Simulation summary

Compound, Space group, Theory, Maximum on-site magnetic moment [μ_B], μ_0M [T], Magnitude of the spin polarization at the Fermi level [%]
SnGa2Fe, "Cm, no. 8", r2SCAN meta-GGA, 2.77, 0.36, 13